Computed values

HSE12s run on AlCuNiZr in F4̄3m, cubic finished: density of states within about 0.2 eV of the Fermi level = 0.288 states/eV per atom, mean Fermi velocity = 5.204 10⁵ m/s
BEEF-vdW run on ZnHfMg in P4/nmm, tetragonal finished: density of states within about 0.2 eV of the Fermi level = 0.559 states/eV per atom, shear modulus (Hill average) = 38.94 GPa, Young's modulus (Hill average) = 97.62 GPa, elastic constant C11 = 104.5 GPa, elastic constant C12 = 40.97 GPa, elastic constant C13 = 55.18 GPa